First-principles data

formula & case & method & shortest O–Al bond length between adsorbate and surface [Å] & maximum C-C bond length within the adsorbate [Å] & r_max(C–O), adsorbate-internal bonds [Å] \\
\hline
acac adsorbed on Al/Cu-terminated η2-CuAl(001) (axes b < c < a) & acac: acetylacetonate & rev-vdW-DF2 & 1.80 & 1.50 & 1.29 \\